orthorhombic Ag2GeSiSe4 (No. 31) was studied in r2SCAN+rVV10, where its enthalpy of formation equals -0.3 eV per atom.

Within DFT-r2SCAN, orthorhombic TmRh4Ge2 (No. 62) is found to have an enthalpy of formation of -0.8 eV per atom.

Within DFT-r2SCAN, monoclinic Sr3Be2O5 (No. 14) is found to have a mean net atomic charge of Sr from Bader analysis of 1.59 e, a mean net atomic charge of Be from Bader analysis of 1.73 e and a mean net atomic charge of O from Bader analysis of -1.64 e.

SiOF2 (Pbcm) was studied in r2SCAN+rVV10, where its occupation n_3p per Si atom equals 0.8, its silicon 3p band centre (filled states only, valence band top at zero) equals -4.24 eV, its occupation n_2p per O atom equals 5.2, its oxygen 2p band centre (filled states only, valence band top at zero) equals -2.37 eV, its occupation n_2p per F atom equals 5.6 and its fluorine 2p band centre (filled states only, valence band top at zero) equals -3.04 eV.

Within DFT-HSE06, cubic Rb6OSI2 (No. 225) is found to have a calculated VBM–CBM gap of 2.0 eV.

cubic erbium trihydride (ErH3) (No. 225) was studied in DFT-r2SCAN, where its distance between the nearest erbium and hydrogen atoms equals 2.19 Å and its nearest-neighbour H–H distance equals 2.19 Å.

Within r2SCAN+U, Na2UPuBr8 (P2/m) is found to have a mean net atomic charge of Na from Bader analysis of 0.89 e, a mean net atomic charge of U from Bader analysis of 2.05 e, a mean net atomic charge of Pu from Bader analysis of 1.96 e and a mean net atomic charge of Br from Bader analysis of -0.72 e.

tetragonal Ni7AlGe2 (No. 139) was studied in DFT-r2SCAN, where its Al-site V_zz equals -0.65 ×10²¹ V/m², its EFG asymmetry parameter η at the Al site equals 0.00, its unsigned quadrupole coupling constant (QCC) of Al equals 2.31 MHz, its max. NQR freq. (Al) equals 0.694 MHz, its Ge-site V_zz equals -0.11 ×10²¹ V/m² and its EFG asymmetry parameter η at the Ge site equals 0.00.

Within DFT-r2SCAN, hexagonal ScMgAg (No. 189) is found to have a mean net atomic charge of Sc from Bader analysis of 1.46 e, a mean net atomic charge of Mg from Bader analysis of 1.35 e and a mean net atomic charge of Ag from Bader analysis of -2.81 e.

Within DFT-r2SCAN, tetragonal Ba2Au3InGe4 (No. 115) is found to have an electronic DOS at the Fermi energy of 0.33 per eV per atom.

trigonal CsBaAcCl6 (No. 163) was studied in r2SCAN+rVV10, where its enthalpy of formation equals -2.7 eV per atom.

cubic Li4Ag3SrF12 (No. 204) was studied in DFT-r2SCAN, where its net spin moment equals 0.1 Bohr magnetons per atom.